formula & system & functional & remark & base-10 logarithm of the high-pressure-limit probability of reaction per collision at 100 °C & base-10 logarithm of the high-pressure-limit probability of reaction per collision at 200 °C & base-10 logarithm of the high-pressure-limit probability of reaction per collision at 300 °C & base-10 logarithm of the high-pressure-limit probability of reaction per collision at 400 °C \\
\hline
the gas-phase ligand exchange BBr2CH2CH3 + Zn(C2H5)2 → BBr(CH2CH3)2 + Zn(C2H5)Br & - & transition-state theory with Eckart tunneling on ωB97M-V//ωB97X-D3(BJ) & not checked against measurements; overstated, as the saddle lies below the reactants & -7.0 & -7.0 & -7.0 & -7.0 \\
the gas-phase ligand exchange Al(CH3CH(CH3)O)(CH3)2 + GeH4 → AlH(CH3CH(CH3)O)(CH3) + GeH3CH3 & - & transition-state theory with Eckart tunneling on ωB97M-V//ωB97X-D3(BJ) & not checked against measurements & -24.3 & -20.3 & -17.7 & -15.9 \\
gas-phase conversion of WCl$_{4}$F$_{2}$ to WCl$_{3}$F$_{3}$ via protonolysis by HF with release of HCl & - & transition-state theory with Eckart tunneling on ωB97M-V//ωB97X-D3(BJ) & this method missed its lab check on rates & -12.6 & -10.8 & -9.6 & -8.7 \\
gas-phase abstraction by OH from Ni(tmeda)Cl$_{2}$, giving Ni(CH$_{3}$N(CH$_{2}$)CH$_{2}$CH$_{2}$N(CH$_{3}$)CH$_{3}$)Cl$_{2}$ and H$_{2}$O & tmeda: tetramethylethylenediamine & transition-state theory with Eckart tunneling on ωB97M-V//ωB97X-D3(BJ) (ωB97X-V for some structures) & not checked against measurements; spin-contaminated & -10.4 & -9.4 & -8.7 & -8.2 \\
gas-phase conversion of MoOCl$_{4}$ to MoOBrCl$_{3}$ via protonolysis by HBr with release of HCl & - & transition-state theory with Eckart tunneling on ωB97M-V//ωB97X-D3(BJ) & this method missed its lab check on rates & -9.9 & -8.7 & -7.8 & -7.2 \\
gas-phase ligand-exchange reaction SiH(CH$_{2}$CH$_{3}$)(CH$_{3}$)$_{2}$ + Zn(C$_{2}$H$_{5}$)$_{2}$ → SiH(CH$_{2}$CH$_{3}$)$_{2}$(CH$_{3}$) + Zn(C$_{2}$H$_{5}$)(CH$_{3}$) & - & transition-state theory with Eckart tunneling on ωB97M-V//ωB97X-D3(BJ) & not checked against measurements & -33.6 & -28.2 & -24.6 & -22.0 \\
gas-phase conversion of Pt(NH$_{2}$)$_{3}$F$_{3}$ to Pt(NH$_{2}$)$_{4}$F$_{2}$ via protonolysis by NH$_{3}$ with release of HF & - & transition-state theory with Eckart tunneling on ωB97M-V//ωB97X-D3(BJ) & this method missed its lab check on rates; spin-contaminated; part of the path wasn't followed, so the barrier may be higher & -14.3 & -12.5 & -11.3 & -10.5 \\
gas-phase conversion of SiBrI$_{3}$ to SiI$_{4}$ via protonolysis by HI with release of HBr & - & transition-state theory with Eckart tunneling on ωB97M-V//ωB97X-D3(BJ) & this method missed its lab check on rates & -29.2 & -23.9 & -20.4 & -17.9 \\